HISS run on monoclinic HfO2 (P21/c), Se on O's site, on the O site with 3 Hf neighbours at a mean 2.08 Å, net spin 0 μB at charge +4 and 1 μB at charge +3, in a metastable form at charge +4 (remark: it has rearranged away from the named sites; one charge is never the lowest (negative U); such values missed their lab check) finished: vertical optical emission energy, conduction band to defect, charge +4 before capture = 2.15 eV, vertical photoionisation energy for electron release from charge state +3 = 6.33 eV